Simulation summary

formula  case  method  remark  result
O vacancy near the o-Hf$_{0.5}$Zr$_{0.5}$O$_{2}$(100)/a-Al$_{2}$O$_{3}$ interface  site bonded to 2 Hf and 2 Zr, 2.8 Å on the orthorhombic Hf$_{0.5}$Zr$_{0.5}$O$_{2}$ side of interface 2  HISS  one site in one model; the same calculation in HSE06 missed its lab check  E$_{t}$ − E$_{V}$ (+2/+1, o-Hf$_{0.5}$Zr$_{0.5}$O$_{2}$) 4.44 eV; E$_{t}$ − E$_{V}$ (+1/0, o-Hf$_{0.5}$Zr$_{0.5}$O$_{2}$) 4.58 eV; E$_{t}$ − E$_{V}$ (0/-1, o-Hf$_{0.5}$Zr$_{0.5}$O$_{2}$) 5.92 eV; E$_{t}$ − E$_{V}$ (-1/-2, o-Hf$_{0.5}$Zr$_{0.5}$O$_{2}$) 6.25 eV
H interstitial near the o-Hf$_{0.5}$Zr$_{0.5}$O$_{2}$(100)/a-SiO$_{2}$ interface  interface 1, 2.3 Å deep in orthorhombic Hf$_{0.5}$Zr$_{0.5}$O$_{2}$, binds 1 O when in charge state +1 and 1 Si when in charge state -1  HISS  one site in one model; its depth differs with its charge; the same calculation in HSE06 missed its lab check  E$_{t}$ − E$_{V}$ (+1/-1, o-Hf$_{0.5}$Zr$_{0.5}$O$_{2}$) 4.14 eV